Calculations on BiSbSTe<sub>2</sub> (R3m) with PBEsol+D3 (remark: doubtful: it includes the strain energy of another functional's geometry) yield an energy of formation of -0.3 eV per atom.
With MACE-MPA-0 (machine-learned potential), we obtain for Y<sub>2</sub>In<sub>2</sub>Sc<sub>4</sub>AlGa<sub>3</sub>N<sub>12</sub> (C2) an energy of formation of -0.9 eV per atom.
With PBE, we obtain for CaSn<sub>3</sub>Se<sub>4</sub> (Pm-3m) an energy of formation of -0.8 eV per atom.
With PET-OMAD-S (machine-learned potential), we obtain for CuPt-ordered InAlP<sub>2</sub> an energy of formation of -0.4 eV per atom.